Computed values

[r²SCAN] Mn2NiZnC [No. 123], FM configuration (remark: doubtful): mean atomic volume = 12 Å^3/atom